DFT results

Compound  Symmetry  Case  Theory  Lattice thermal conductivity within one 100 nm grain (a) [W/(m K)]  Lattice thermal conductivity within one 100 nm grain (b) [W/(m K)]  Lattice thermal conductivity within one 100 nm grain (c) [W/(m K)]
Eu7Cl2F12  P-6  absolute temperature 300 K  DFT-r2SCAN  0.99  0.99  1.2
CrSnO4  C2/m  absolute temperature 300 K  r2SCAN+U  11  15  22
BiCoSeO6  P-31c  absolute temperature 300 K  r2SCAN+U  6.7  6.7  4.2
BaLa2MnS5  I4/mcm  at 300 K  DFT-r2SCAN  1.1  1.1  1.0
NaPb2LaS4  I4/mmm  absolute temperature 300 K  r2SCAN+rVV10  1.9  1.9  1.4
CsBaVS4  Pnma  at 300 K  r2SCAN+rVV10  0.41  0.61  0.47
Sr3Al3Ge2SbO14  P321  absolute temperature 600 K  DFT-r2SCAN  1.4  1.4  1.7
YbIn2Se4  Cccm  at 300 K  r2SCAN+rVV10  0.94  0.62  0.56